DFT results

With r²SCAN-D4/SMD//B3LYP-D4, we obtain for the aqueous cleavage of the Si-O bond of Si(OH)3-OAs(OH)2 (a cluster model of arsenic-doped oxide) by acid hydrolysis with H3O⁺ (3 additional explicit H₂O, etchant at 1 mol L⁻¹, associative reaction path) (remark: this method missed its lab check; probably too high, as the hydronium must stay beside the bond) a Gibbs free energy of association of the separated reactants into the reactant complex at 25 °C of 18.8 kJ/mol, a relative Gibbs energy of TS1 (Si-O bond forming and H transfer, 25 °C, separated reactants taken as zero) of 72.4 kJ/mol, a ΔGIM relative to the sum of the isolated reactants (adduct intermediate, T = 25 °C) of 72.2 kJ/mol, a Gibbs free energy ΔG at 25 °C of the second transition state, in which the Si–O bond breaks and H is transferred, referenced to infinitely separated reactants of 69.8 kJ/mol and a relative Gibbs energy of the post-reaction complex (25 °C, separated reactants as zero) of 20.5 kJ/mol.
Calculations on an In atom (neighbours O at 2.07, 2.08, 2.09 and 2.15 Å; nearest metal Ga at 3.12 Å; 2.27 Å from the defect) at an O vacancy (charge +1; the missing O was bonded to 3 In; nearest metals In at 2.0 Å, In at 2.3 Å, In at 2.4 Å, Ga at 3.3 Å and Ga at 3.7 Å) in InGaZnO₄ (amorphous, low density, 4.75 g/cm³) with HSE06 on r²SCAN geometries (remark: a learned potential made the glass; this form is never the stable one in HSE06) yield an integrated s spin density within the atom's PAW sphere of 0.021 electrons, a p-projected spin density integrated over the atomic PAW sphere of 0.020 electrons and a d contribution to the atomic spin moment inside the PAW sphere of 0.012 electrons.
With HSE06 on r²SCAN geometries, we obtain for an In atom (neighbours O at 2.05, 2.10, 2.11, 2.11 and 2.18 Å; nearest metal In at 3.20 Å; 2.25 Å from the defect) at an O vacancy (charge +2; the missing O was bonded to 1 In and 2 Ga; nearest metals Ga at 2.0 Å, Ga at 2.1 Å, In at 2.2 Å, Ga at 3.2 Å and In at 3.2 Å) in amorphous InGaO_x (In/Ga = 3/1) (remark: such values missed their lab check, which had only other elements; a learned potential made the glass) a ¹¹⁵In NMR quadrupolar coupling parameter C_Q of 190 MHz and an EFG asymmetry parameter η of 0.45.
With r2SCAN, we obtain for the 10 non-hydroxyl O atoms (those within 4 Å of the defect) at interstitial H (charge +1; as a hydroxyl; nearest metals Zn at 2.5 Å, Ga at 2.5 Å, In at 2.6 Å, In at 2.8 Å and In at 2.9 Å) in amorphous In-Ga-Zn oxide (In:Ga:Zn = 3:1:2) (remark: not checked against measurements; a learned potential made the glass; without the cell's charged background, about 0.2 eV higher per unit of positive charge) an average initial-state O 1s core-level binding energy shift relative to the same atoms in the defect-free structure of 0.14 eV.
Calculations on an In atom (bonded to 5 O; 3.90 Å from the defect) at interstitial H (charge +1; as a hydroxyl; nearest metals In at 2.6 Å, In at 2.6 Å, In at 2.6 Å, In at 3.1 Å and In at 3.5 Å) in amorphous In₂O₃ with HSE06 on r²SCAN geometries (remark: such values missed their lab check, which had only other elements; a learned potential made the glass) yield a ¹¹⁵In NMR quadrupolar coupling parameter C_Q of 276 MHz.
With r²SCAN+rVV10//rev-vdW-DF2, we obtain for the surface dissociation step CH₃O* + * → CH₃* + O* on Al/Co-terminated CoAl(110) (remark: not checked against measurements; the slab's lower magnetic state isn't used) a reaction energy with each species adsorbed separately of -0.73 eV.
With HSE06, we obtain for Zr₇As₄ (C2/m, No. 12) (relaxed using the r2SCAN functional, b the shortest axis and a the longest) a ⟨vF⟩ of 3.01 ×10⁵ m/s.
With PBEsol on r²SCAN+rVV10 geometries, we obtain for Hf-substituted perovskite SrTiO₃ (1 Hf on Ti sites per 4 formula units) (coherent epitaxial (001) film on SrMoO₃ substrate, space group P1, axes apc ≤ bpc) (remark: this method missed its lab check; for one orientation of the dopants) an a-axis high-frequency permittivity ε∞ of 5.50, an ε∞ (E ∥ b) of 5.50 and an ε∞ (E ∥ c) of 5.49.
With TASK, we obtain for Mg_Ga with added H near the a-HfO₂/a-InGa₃Zn₂O₈ interface (2.9 angstroms inside the InGa₃Zn₂O₈ (amorphous) from interface 1) (remark: one site in one model; a metastable level in HSE06; the same calculation in HSE06 missed its lab check) a (+2/+1) charge transition level above the a-InGa₃Zn₂O₈ VBM of 0.01 eV and a (+1/0) charge transition level above the a-InGa₃Zn₂O₈ VBM of 0.48 eV.
With LC-ωPBE-D3(BJ)/SMD//B3LYP-D4, we obtain for the aqueous oxidation of the Ge-Ge bond of GeH2(GeH3)-GeH3 (a cluster model of germanium) by H2O2 with NH3 (3 additional explicit water molecules, 1 M preassociated etchant, single-step oxidation) (remark: this method missed its lab check; the change with temperature is unreliable; ωB97M-V's barriers for Ge and SiGe are far above those from measured etch rates) a log10 of the reaction rate per bond in 1/s from the Eyring equation at 80 °C with the preassociated etchant complex at 1 M of -14.2.
Calculations on the reaction C2H3O2* → CH3* + CO2 at a full inhibitor layer of acetic acid (bound by AcOH → C2H3O2* + ½ H2; 7.4 per nm²) on bare W(110) surface (supercell area of 1.48 nm²) with optB88-vdW//r²SCAN+rVV10 (remark: r2SCAN+rVV10 missed its lab check on layers' densities and losses; a higher saddle may lie on the way) yield an activation barrier of 3.33 eV.
With r²SCAN+rVV10, we obtain for one Hf atom on free-standing pristine monolayer h-BN (remark: this method missed its lab check) an E_ads at the most favorable site, referenced to the isolated atom, positive for binding of 0.86 eV, an ETS (through-sheet penetration, free atom = 0) of 2.74 eV, a most favorable site energy measured from bulk hafnium of 5.82 eV and an ETS for penetration vs. bulk Hf of 9.43 eV.
With rev-vdW-DF2//r²SCAN+rVV10, we obtain for the reaction O-H* + SiMe3(OMe) → O-SiMe3* + MeOH (SiMe3(OMe) = methoxytrimethylsilane) on amorphous HfO₂ with 6.7 OH per 100 Å² of surface (supercell area of 1.19 nm²) (remark: r2SCAN+rVV10 missed its lab check on barriers; one patch of a glass that a learned potential made) an activation barrier from the adsorbed state of 1.05 eV and an energy of the transition state with respect to the separated reactants of 0.00 eV.
With r²SCAN+rVV10, we obtain for MeSH adsorbed on β-Si3N4(0001) with 6.0 F and 6.0 NH per nm² (coverage 0.67 × 10¹⁴ cm⁻², molecular state) a minimum H-bond length, surface N-H···S (H···acceptor distance) of 2.66 angstrom, a largest change in sulfur-carbon bond length on adsorption of 0.002 angstrom, a largest change in sulfur-hydrogen bond length on adsorption of 0.002 angstrom and a largest change in carbon-hydrogen bond length on adsorption of 0.001 angstrom.
Calculations on Pd₅Ga₃ (Pbam, No. 55) (geometry optimized at the r²SCAN level, axis convention c < a < b) with r2SCAN yield a ⟨vF⟩ of 4.97 ×10⁵ m/s.
With PBE0-D3(BJ)/SMD//B3LYP-D4, we obtain for aqueous Si-O scission with HF₂⁻ as the etching species (Si(OH)₃-OSi(OH)F₂ cluster for SiO₂) (3 additional explicit H₂O, etchant at 1 mol L⁻¹, associative reaction path) (remark: this method missed its lab check; the change with temperature is unreliable) a decadic logarithm of the Eyring–Polanyi rate per bond in s⁻¹ at 80 °C with etchant at 1 mol dm⁻³ of 6.6.
With r²SCAN+rVV10, we obtain for MoO₂Cl₂(ads) on clean Ir(111) (coverage 0.98 × 10¹⁴ cm⁻², molecular state) (remark: partly dissociated, with a bond stretched by over 18%; at best metastable, as a reacted form is lower in r2SCAN+rVV10) a net QTAIM charge of the adsorbate of -0.43 e and a ΔΦ_ads of 0.20 eV.
With HSE06 (partly with r²SCAN force constants) + T-matrix and Boltzmann transport, we obtain for Ge_As in zinc blende indium arsenide (q = -1, no scattering by free electrons or holes) (remark: the same calculation in r2SCAN missed its lab check on dopants that give free carriers; the defect's scattering is probably a little low; the change in the bonds probably reaches beyond the atoms calculated) a κ_lat(300 K) at a defect concentration of 1×10¹⁷ cm⁻³ of 27.3 W/m-K, a phonon thermal conductivity at 300 K and a defect density of 1 × 10¹⁸ cm⁻³ of 27.2 W/m-K, a lattice thermal conductivity (LTC) with 1 × 10^19 defects/cm^3 at T = 300 K of 26.9 W/m-K, a κph (T = 300 K, N_def = 1 × 10²⁰ cm⁻³) of 24.5 W/m-K and a lattice thermal conductivity at 300 K for a defect concentration of 1 × 10²¹ cm⁻³ of 17.1 W/m-K.
With PBEsol on HSE06 geometries, we obtain for interstitial Ag in α-quartz SiO2 (P3221) (charge +2, spin 1/2, about C2 symmetry, nucleus: Ag with 6 O at 2.06 to 2.50 Å, part of the defect and with the most spin) an atomic spin population (Voronoi partitioning) of 0.425 electrons.
Calculations on copper (110) surface, bare before adsorption, with 1.4 × 10¹⁴ Br atoms/cm² adsorbed (cell area 0.72 nm²) with r²SCAN+rVV10 yield a mean net atomic charge (Bader) of added Br with 2 Cu neighbors of -0.48 e and an average Br–Cu distance for added Br with 2 bonded Cu neighbours of 2.373 angstrom.
Calculations on the band of the antisymmetric Si-H stretch of SiH2 bonded to C and Si (one mode per cell) at the reacting site after the step Si2H6(g) → Si2H5* + H* (at the two atoms of one dimer (bare Si and bare C)) on clean (2 × 1) Si(001) surface (simulation cell of 2.4 nm²) with r²SCAN+rVV10 (remark: the product may have lower forms) yield a mean bond distance of the stretching bonds of 1.488 angstrom and a Cartesian interatomic force constant along the bond of 16.1 eV/Å².
With rev-vdW-DF2//r²SCAN+rVV10, we obtain for BF₃ on pristine rutile-type TiO₂(110) (coverage 0.87 × 10¹⁴ cm⁻², molecular state) (remark: not checked against measurements; depends on the slab's thickness; at best metastable, as a reacted form is lower in r2SCAN+rVV10) an E_slab+ads − E_slab − E_ads,free of -0.80 eV.
Calculations on single-layer GeS with the SnS-type structure (under -4% biaxial strain, relaxed from a polar initial structure) with PBEsol with spin-orbit coupling (remark: not checked against measurements) yield a valence band maximum relative to the vacuum above (at 0.80 of the way from Γ to X) of -3.897 eV and an E_CBM at wave vector 0.82 × ΓY w.r.t. the vacuum above the top surface of -3.386 eV.
With rev-vdW-DF2, we obtain for CHCHCHCHCH adsorbed on Si-terminated MnP-type RhSi(011) (axes b < a < c) (remark: this method missed its lab check) a ΔE_form (ref. CH₄(g) and H₂(g)) of 5.45 eV.
Calculations on the Al adatom on a D0_22-structured Al₃Ta(101) slab terminated by Al atoms (most stable termination, unreconstructed) with r2SCAN (remark: not checked against measurements; this ideal face wouldn't be stable in equilibrium) yield a harmonic TST attempt frequency for the hop across [010] of 27 THz and an imaginary frequency of the transition state across [010] (absolute value) of 3.1 THz.
Calculations on polar orthorhombic (Pca21) ZrO2 with Sr on 6.25% of the cation sites and compensating vacancies on 3.12% of the O sites ((001) film at +2% biaxial strain, one quasi-random Zr30Sr2O62 cell) with r²SCAN+rVV10 yield a density of 5.724 g cm⁻³ and an effective phonon frequency of the polar modes of 272 cm-1.
Calculations on the reaction Al(acac)(CH3)* → Al(CH3)* + acac* on Al-terminated RuAl(100) (acac: acetylacetonate) with r²SCAN+rVV10//rev-vdW-DF2 (remark: this method puts whole depositions too far uphill) yield a reaction energy with each species adsorbed separately of 2.43 eV.
With r2SCAN, we obtain for the Σ7 (321)[-111] symmetric tilt grain boundary in diamond-cubic Ge (remark: not checked against measurements) a specific grain boundary energy of 0.624 J m-2 and a grain-boundary free volume per unit area of 0.08 angstrom.
With r2SCAN, we obtain for Ce-doped monoclinic Hf₀.₅Zr₀.₅O₂ (P21/c) with 3.12% of cation sites substituted (cell and ions relaxed to zero stress, single Zr₁₆Hf₁₅CeO₆₄ SQS cell) a minimum pseudocubic lattice parameter of 5.149 angstrom, a pseudocubic lattice parameter bpc, with apc ≤ bpc ≤ cpc of 5.214 angstrom and a pseudocubic long-axis length of 5.325 angstrom.
With r²SCAN+rVV10, we obtain for a C atom (bonded to 2 H and 2 C) of intact adsorbed Si(nPr)Cl3 on pristine Mo(110) (adsorbed at a surface density of 0.89 × 10¹⁴ per cm²) (remark: at best metastable, as a reacted form is lower) a minimum C–H bond length of 1.09 angstrom, a max. C-H bond distance of 1.10 angstrom, a min. C-C bond distance of 1.52 angstrom, a length of the longest carbon–carbon bond of 1.53 angstrom and a z coordinate relative to the highest non-hydrogen atom of the slab without adsorbate of 3.9 angstrom.
With DD-r²SCAN, we obtain for Ptᵢ in wurtzite gallium nitride (overall spin moment 1 μB when the defect charge is +1, 0 μB when it is 0) a donor level (0/+1) above Ev of 1.39 eV and a donor level (0/+1) below Ec of 2.30 eV.
With RPBE, we obtain for a silicon dangling bond back-bonded to three oxygen atoms near the interface of SiO₂ with Si₀.₇₅Ge₀.₂₅(001) coherently strained to Si (3.6 Å into the amorphous SiO2 from interface 2, total charge 0, reaction: Si-H → bare Si + H on a nearby anion) (remark: one path at one site in one model; the same calculation in HSE06 missed its lab check) an energy barrier from the initial state to the transition state of 3.47 eV, an ETS − EFS of 1.18 eV and a reaction energy, ΔE of 2.29 eV.